DFT results

formula, system, theory, remark, result
Ti substituting for Ta in amorphous Ta50C25N25, site-averaged, DFT (r2SCAN), a learned potential made the glass, Bader charge of Ti 1.55 e; Ti Bader volume 9.4 Å3; magnetic moment per Ti atom 0.0 μB; nearest-neighbour distance from Ti 2.05 Å
bare anatase TiO2(101), "surface Ti atom (bonded to 6 O, and to F of the adsorbate; 1.5 Å below the adsorbate-free surface's top heavy atom) beside reacted F2 (split into 2 × F (on Ti)), coverage 0.86 per nm²", r2SCAN on r2SCAN+rVV10 geometries, other products may be lower, ground-state q_Bader(Ti) 2.32 e; Bader charge of Ti with the core hole (hole charge included) 2.11 e